Calculated properties

* B20 CoSi [P213, no. 198]: r2SCAN theoretical density 6.88 g/cc, decomposition energy ΔEd (compound minus competing phases) -104 meV per atom, cohesive energy per atom 5.16 eV atom⁻¹, DOS at EF 0.14 per eV per atom [experiment: density 6.506 g/cm³ (FeSi type)]
* CuAl3SiAs4Se [P1, no. 1]: r2SCAN magnetic moment per atom 0.00 μB per atom